First-principles data

We ran ωB97M-V//r²SCAN+rVV10 on SiHMe3 adsorbed on α-quartz SiO2(0001) with 9.7 geminal silanols per nm² (coverage 0.70 per nm², intact) (remark: the same calculation in r2SCAN+rVV10 missed its lab check) and found that its adsorption energy (negative if bound) is -0.43 eV.